First-principles data

According to DFT (PBE), Al1 In5 P6 (Pm, #6) (-2% biaxial strain in the (001) plane) has a maximum distance from In to its first-shell neighbors of 2.582 Å and a lattice strain Δd/d$_0$ of the (001) planes of 1.127 %.
According to PBE0@PBE, wurtzite carborundum (-1% biaxial strain in the (0001) plane) has a calculated energy band gap of 3.75 eV. As measured, unstrained SiC (2H, P63mc) has a band gap of 3.3 eV.
According to rVV10, O2 Pb1 Zn1 (P2$_1$/m, #11) (remark: doubtful) has an electron effective mass m* of 0.44 m_0.
According to AM05+U, Cu1 Ga1 S1 Se1 (Cc, #9) (+2.4% biaxial strain in the (100) plane) has a calculated energy band gap of 0.98 eV. In the lab, unstrained Cu1 Ga1 S1 Se1 (I-42d) shows an optical gap of 1.92 eV (temperature not clearly stated, probably 77 K, absorption).
According to DFT-LDA, tetragonal tungsten silicide has a density of states within about 0.2 eV of the Fermi energy of 0.082 states/eV per atom.
According to r2SCAN+D4, Cu2MgSiO4 (P-3m1) (at 3 GPa) (remark: doubtful) has a density of states within about 0.2 eV of the Fermi energy of 0.301 states/eV per atom.
According to rev-vdW-DF2, Ge4 S2 Se1 Te1 (Pm, #6) (+2% biaxial strain in the (001) plane) has an a-axis lattice constant of 4.558 Å, a cell length b of 3.942 Å, a density of 4.809 g/cm^3, an average nearest-neighbor distance of 2.533 Å and a min. Ge–1NN distance of 2.430 Å.
At the DFT (PBE) level, Mo6PtAl (P-4m2) (remark: doubtful: it includes the strain energy of another functional's geometry) shows a heat of formation of -0.14 eV per atom.
At the DFT (PBE) level, P4 S1 Ti2 (P$\bar{6}$m2, #187) shows a density of states within about 0.2 eV of the Fermi energy of 0.658 states/eV per atom.
At the MACE-MPA-0 (machine-learned potential) level, Ag2 Pd1 Sn1 (Pm, #6) shows a bulk modulus K of 82 GPa.
At the DFT (PBEsol) level, Au1 Ga1 Sc1 Zr1 (F$\bar{4}$3m, #216) shows a density of 8.842 g/cm^3, an average nearest-neighbor distance of 2.907 Å, an a-axis lattice constant of 6.714 Å and an average Zr-site bond length (8 nearest neighbors) of 2.907 Å.
According to DFT (PBEsol), Be2MgZn2O5 (Cm) has a min. Zn–1NN distance of 1.938 Å and a maximum distance from Zn to its first-shell neighbors of 1.967 Å.